Hf3CN2 (P4/mmm, no. 123), substitutional Sn impurity at the Hf site (next to 2 C and 4 N), substitution level 1/24 by DFT (r2SCAN) => lattice constant a 3.234 Å, lattice parameter c 13.68 Å, average of the 6 shortest interatomic distances from the doping site 2.284 Å, relative change in volume per atom 0.342 %